Calculations on the reaction C2H4* → 2 CH2* on Ru(10-15) with harmonic transition-state theory on rev-vdW-DF2 (remark: this method missed its lab check on barriers) yield a log10 of the rate constant of the forward reaction in s⁻¹ at 200 °C of 2.4, a log10 of the rate constant of the forward reaction in s⁻¹ at 300 °C of 4.4, a log10 of the rate constant of the forward reaction in s⁻¹ at 400 °C of 5.8, a base-10 logarithm of the per-site reverse rate constant in s⁻¹ at 300 °C and unit coverages of 4.1 and a log10 of the reactive sticking probability at 300 °C of 0.0. Calculations on an O atom (neighbours Ga at 1.90 Å (which has 3 O), Zn at 1.95 Å (4 O), Zn at 2.02 Å (4 O), Zn at 2.04 Å (4 O); 2.84 Å from the defect) at an O vacancy (charge +1; the missing O was bonded to 1 Ga and 3 Zn; nearest metals Ga at 1.8 Å, Zn at 2.1 Å, Zn at 2.9 Å, Zn at 3.1 Å and Ga at 3.3 Å) in amorphous InGaZnO4 generated with a cooling rate of 3 K/ps with LAK on r²SCAN geometries (remark: not checked against measurements; a learned potential made the glass; it may ionize in a larger cell; this form is never the stable one in HSE06) yield an isotropic hyperfine interaction constant of the ¹⁷O nucleus of -68.4 MHz, a smallest-magnitude principal value of the ¹⁷O hyperfine tensor of -56.6 MHz, a principal ¹⁷O HFCC (middle in magnitude) of -56.9 MHz and a largest-magnitude ¹⁷O A-tensor principal component of -91.7 MHz. With transition-state theory on rev-vdW-DF2//r²SCAN+rVV10, we obtain for H2 adsorbed on a full inhibitor layer of benzotriazole (bound by benzotriazole + OH* → C6H4N3* + H2O; 2.1 per nm²) on amorphous SiO2 with 4.1 OH/nm² (1.45 nm² supercell) (remark: r2SCAN+rVV10 missed its lab check on layers' densities and losses; one patch of a glass that a learned potential made; the slab has a lower form) a lg(k_des/s⁻¹), molecular desorption, T = 150 °C of 12.3, a lg(k_des/s⁻¹), molecular desorption, T = 250 °C of 12.2, a lg(k_des/s⁻¹), molecular desorption, T = 350 °C of 12.2 and a lg(k_des/s⁻¹), molecular desorption, T = 450 °C of 12.2. Calculations on the gas-phase dissociation MoCp2(OMe)2⁺ → MoCp(OMe)2⁺ + Cp with ωB97M-V//ωB97X-D3(BJ) (remark: not checked against measurements) yield an energy change on dissociation at 0 K of 1.99 eV. Calculations on oxygen vacancy (V_O) in amorphous indium gallium zinc oxide with In:Ga:Zn = 3:1:1 (N = 168 atoms, sample 7) with DD-PBE0 + transition-state theory with r²SCAN prefactors (remark: a learned potential made the glass; not checked against measurements; the highest saddle's energy is only estimated; corrected for the glass's own relaxation) yield a defect diffusivity at 100 °C in charge state +2, as log10(D in cm²/s) of -13.0, a defect diffusivity at 200 °C in charge state +2, as log10(D in cm²/s) of -10.7, a defect diffusivity at 300 °C in charge state +2, as log10(D in cm²/s) of -9.1 and a defect diffusivity at 400 °C in charge state +2, as log10(D in cm²/s) of -8.1. With ωB97M-V without VV10//ωB97X-D3(BJ), we obtain for gaseous GaF3(py) (name: trifluoro(pyridine)gallium) a total dipole moment of 9.09 D. Calculations on adsorbed CH3CCH on Mo(111) with rev-vdW-DF2 (remark: this method missed its lab check) yield an adsorption energy E_ads (negative = bound) of -3.19 eV and a formation energy referenced to gas-phase CH4 and H2 of 1.64 eV. With binary-encounter-Bethe (BEB) theory on Hartree-Fock orbitals with an ωB97M-V threshold, we obtain for gaseous W(CO)2(PH3) (name: dicarbonyl(phosphine)tungsten) (remark: not checked against measurements; Hartree-Fock's electronic state may differ from DFT's) a 50 eV total electron ionisation (EI) cross-section of 16.8 Å², a 70 eV total electron ionisation (EI) cross-section of 17.5 Å², a 100 eV total electron ionisation (EI) cross-section of 16.9 Å², a 200 eV total electron ionisation (EI) cross-section of 13.3 Å², a 500 eV total electron ionisation (EI) cross-section of 7.83 Å² and a 1000 eV total electron ionisation (EI) cross-section of 4.75 Å². With harmonic transition-state theory on r²SCAN+rVV10//rev-vdW-DF2, we obtain for the dissociation step *CCHCHCCHCO → *CHCCHCHC + *CO on the (111) facet of Ir (remark: the same calculation in rev-vdW-DF2 missed its lab check on barriers) a log10 of the rate constant of the forward reaction in s⁻¹ at 200 °C of 7.8, a log10 of the rate constant of the forward reaction in s⁻¹ at 300 °C of 8.9, a log10 of the rate constant of the forward reaction in s⁻¹ at 400 °C of 9.6 and a base-10 logarithm of the per-site reverse rate constant in s⁻¹ at 300 °C and unit coverages of -0.8. Calculations on the band of the bend of NH bonded to three Al (the lower in wavenumber of 2 such; 2 modes per cell) at the reacting site before the step N-H* + HfCl4 → N-HfCl3* + HCl on AlN(10-10), with one NH2 on each top Al and one H on each top N (0.9 nm² cell) with HSE06-D3(BJ) (remark: not checked against measurements) yield an out-of-plane IR intensity per cell of 1.8 km/mol. With r2SCAN, we obtain for wurtzite GaN with 8.33% Gd on the cation sublattice (zero pressure, one Ga44Gd4N48 SQS, single-domain state) (remark: the same calculation in r2SCAN+rVV10 missed its lab check) a 33 component of the piezoelectric strain tensor d of 4.2 pm/V, a 31 component of the piezoelectric strain tensor d of -2.0 pm/V, a 15 component of the piezoelectric strain tensor d of -3.4 pm/V and an effective piezoelectric coefficient d33,f of a clamped film along c of 2.94 pm/V. With PBEsol on r²SCAN+rVV10 geometries, we obtain for a free-standing (001) film of 6 cation layers cut from tetragonal (P42/nmc) Hf0.5Zr0.5O2 (indexed on a 3.6 × 3.6 × 5.2 Å cell, Hf and Zr in alternate planes, in-plane lattice relaxed, with areas as cut, bare) (remark: not checked against measurements) a bulk energy difference ΔE, parent phase minus monoclinic (P21/c) phase of 106.7 meV per cation. With PBEsol on HSE06 geometries, we obtain for Ag_Si in Si (charge 0, spin 1/2, about Cs symmetry, nucleus: Si with 3 Si at 2.32 to 2.34 Å and 1 Ag at 2.45 Å, 4.0 Å from the atom with the most spin) (remark: not the lowest state that a search found; not HSE06's ground state; may be spin-contaminated; sensitive to the k-mesh) an atomic spin population (Voronoi partitioning) of 0.153 electrons. Calculations on tetrakis(dimethylamido)hafnium adsorbed on a full inhibitor layer of butyl(dimethylamino)dimethylsilane (bound by SiMe2(nBu)(NMe2) → SiC8H20N* + ½ H2; 2.0 per nm²) on clean W(110) surface (1.48 nm² supercell) with optB88-vdW//r²SCAN+rVV10 (remark: not checked against measurements) yield a ΔE_ads for the molecularly adsorbed state (negative = stable) of -1.21 eV. Calculations on Ta_W in free-standing monolayer 2H-WS2 with r²SCAN+rVV10 (remark: such values missed their lab check) yield a (0/-) level relative to the valence band maximum of 0.55 eV, a (0/-) level's depth below the conduction band minimum of 1.43 eV and an absolute (0/-1) transition level (vacuum level = 0) of -5.41 eV. With HSE06 on r²SCAN geometries, we obtain for ZnO in the P63mc structure containing 8.8×10²⁰ aluminum impurities per cubic centimeter on 2.08% of the zinc lattice positions (neutral dopants arranged periodically, fixed undoped r2SCAN cell, without spin-orbit interaction) (remark: not checked against measurements) a doped-to-undoped band velocity ratio at the Fermi surface, corrected for supercell band folding of 1.02, a fraction of spectral weight remaining in the unfolded band at the Fermi surface (FS) of 99 %, an Al-projected weight of the band at EF of 0.5 % and a contribution of the replaced host atom to the band at the Fermi surface before doping of 1.0 %. Calculations on Σ3 (112)[1-10] symmetric tilt grain boundary of CsCl-structured RuAl with substitutional Al on Ru sites (1.15 solute atoms/nm²) with r2SCAN (remark: not checked against measurements) yield a segregation energy at the most favorable site relative to the corresponding bulk RuAl site, negative if segregating of -0.64 eV. With rev-vdW-DF2 with spin-orbit coupling, we obtain for a 3-layer stack of MoSi2N4 in AbBcBbA BcCaCcB CaAbAaC stacking (sites lettered from the bottom, anions in capitals) (remark: not checked against measurements) an energy of the valence band top at the Gamma point measured from the vacuum level above of -5.296 eV, a VBM weight on layer 1 from the bottom of 89 %, a VBM weight on layer 2 from the bottom of 11 %, a VBM weight on layer 3 from the bottom of 0.00 %, a K-point conduction-band minimum (CBM) measured from the upper-surface vacuum level of -3.836 eV and a layer 1 character of the conduction-band minimum (bottom layer = 1) of 0.00 %. With ωB97M-V//ωB97X-D3(BJ), we obtain for the breakup of the free Te(NCO)2⁻ ion into separated Te(NCO) and NCO⁻ fragments (remark: not checked against measurements) an energy change on dissociation at 0 K of 1.59 eV. Calculations on one Ga atom on a free-standing 1H-WSe2 sheet with an isolated W vacancy with r²SCAN+rVV10 (remark: this method missed its lab check) yield an E_bind at the most favourable binding site, free-atom reference, positive when bound of 4.96 eV, an energy relative to bulk Ga at its deepest site of -1.93 eV and an energy relative to an adatom on the pristine sheet at its deepest site of -4.11 eV. Calculations on interstitial O in a non-crystalline In-Ga-Zn mixed oxide (In:Ga:Zn = 1:1:2 by moles of metal) (at a site where it rests at charge 0 as a peroxide ion, with O bonded to Ga at 2.14 Å, Zn at 2.16 Å, In at 2.22 Å, and O bonded to Ga at 1.91 Å, Zn at 2.10 Å, Zn at 2.11 Å) with HSE06 (relaxed in HSE06) (remark: a learned potential made the glass; not checked against measurements, and a related check on crystals missed; one site in one model) yield a U_eff of -0.79 eV. Calculations on cleavage through a sheet of Cd on Cu sites in the (111) plane of Cu (Fm-3m) (4.52 Cd per nm² or 1 per 4 primitive cells of the plane, neutral cell, cut between atomic planes 2.06 Å apart) with r2SCAN (remark: not checked against measurements) yield a relaxed work of separation W_sep (both surfaces combined) of 2.35 J m-2. With r2SCAN, we obtain for an In atom (bonded to 5 O; 3.96 Å from the defect) at an O vacancy (charge +2; the missing O was bonded to 4 In; nearest metals In at 2.1 Å, In at 2.4 Å, In at 2.6 Å, In at 2.6 Å and Zn at 3.4 Å) in amorphous InGaZnO_x (In/Ga/Zn molar ratio 10/1/1) (remark: not checked against measurements; a learned potential made the glass; without the cell's charged background, about 0.2 eV higher per unit of positive charge; with the core hole its sign may differ) an initial-state In 1s core-level shift (CLS) from the mean In binding energy in the defect-free film of -0.14 eV and an initial-state In 1s core-level binding energy shift relative to the same atom in the defect-free structure of 0.04 eV. Calculations on randomly distributed Cu_Al substitutional defects in IrAl (Pm-3m) (concentration 12% on the aluminum sublattice, 6.1 per 100 sites overall) with LDA on PBEsol geometries yield a N(EF) of 0.17 states/(eV atom). With PBE0-D3(BJ), we obtain for the gas-phase reaction Ba(OMe)2 → Ba(OMe) + OMe (remark: not checked against measurements) a bond dissociation enthalpy at 298 K of 363.0 kJ mol⁻¹ and a ΔS_rxn at 298 K and 1 bar of 112 J/(mol K). Calculations on gas-phase ligand exchange between MoOF4 and Al(CH3)3 to form MoO(CH3)F3 and Al(CH3)2F with transition-state theory with Eckart tunneling on ωB97M-V//ωB97X-D3(BJ) (remark: not checked against measurements; overstated, as the saddle lies below the reactants) yield a log10 of the reaction efficiency k/k_coll at 100 °C in the high-pressure limit of 0.0, a log10 of the reaction efficiency k/k_coll at 200 °C in the high-pressure limit of -0.1, a log10 of the reaction efficiency k/k_coll at 300 °C in the high-pressure limit of -0.6 and a log10 of the reaction efficiency k/k_coll at 400 °C in the high-pressure limit of -1.2. Calculations on zinc blende GaN with Zn on 6.25% of the cation sites and compensating vacancies on 2.08% of the N sites (stress-free, one quasi-random Ga45Zn3N47 cell) with r²SCAN+rVV10 (remark: not checked against measurements) yield a relative energy (wurtzite phase = 0) of 1.4 meV per formula unit. Calculations on an In atom (bonded to 5 O; to 4 O without the defect; 3.80 Å from the defect) at an O vacancy holding two H (charge +2; as one H on metal and a hydroxyl; the missing O was bonded to 3 In; nearest metals In at 1.9 Å, In at 2.1 Å, In at 2.3 Å, In at 3.1 Å and Ga at 3.3 Å) in amorphous In-Ga-Zn oxide (In:Ga:Zn = 2:1:1) with LAK on r²SCAN geometries (remark: such values missed their lab check, which had only other elements; a learned potential made the glass) yield an indium-115 quadrupolar coupling C_Q of 130 MHz. With ωB97X-D3(BJ), we obtain for gaseous HfCp⁻ (triplet, anion of: (cyclopentadienyl)hafnium) (remark: more diffuse functions might bind the anion more) a Hirshfeld charge of the hafnium atom of -0.40 e, a Cp ligand charge (Hirshfeld) of -0.60 e, a net Hirshfeld spin population at the Hf site of 1.44 and a Hirshfeld α − β electron population of the cyclopentadienyl ligand of 0.56. Calculations on the reaction Cu(CH3CH(CH2)CH3)* + H* → Cu* + CH3CH(CH3)CH3* on Al-terminated θ-CuAl2(001) with rev-vdW-DF2 yield a Cu–C distance in the transition state, breaking bond of 2.10 Å, a C···H distance in the TS geometry (bond making) of 1.70 Å, an abs(ν_imag) at the TS, rigid slab of 1061 cm⁻¹, a net charge on the adsorbate at the saddle point (Bader partitioning) of -0.88 e and a ZPE(TS) − ZPE(reactant state) of 0.01 eV. With PBEsol, we obtain for monoclinic P21/c Hf0.5Zr0.5O2 with 9.38% cation-site Cd doping and 4.69% of O sites vacant for charge compensation (unstressed, disorder represented by a single Zr15Hf14Cd3O61 quasirandom cell) (remark: not checked against measurements) a shortest axis of the pseudocubic unit cell of 5.146 Å, an intermediate pseudocubic lattice parameter of 5.168 Å and a largest of the three pseudocubic cell lengths of 5.299 Å. With HSE06, we obtain for a Ga dangling bond (backed by three N) near the interface of SiO2 on GaN(1-100) (0.6 Å into the GaN from interface 1, Fermi level at the VBM of GaN, against H2 molecules) (remark: one site in one model; not checked against measurements) an E_form(q = +1) with respect to the H-passivated site of -1.80 eV, an E_form(q = 0) with respect to the H-passivated site of 1.05 eV and an E_form(q = -1) with respect to the H-passivated site of 4.79 eV.